Computed values

Q: What does r2SCAN+rVV10 give for a top Sc atom (originally bonded to 5 F) carrying 1 CH3 (the surface has 1 F fewer) on ScF3(100), fivefold site (1.62 nm² cell) (remark: a state may be metastable)?
A: The Bader charge q of the scandium atom is 2.20 e, the total Bader charge of the ligands is -0.56 e, the distance the Sc atom is displaced outwards is -0.08 angstrom, the minimum Sc-surface bond length is 2.00 angstrom and the number of bonds still linking the Sc atom to the surface is 5.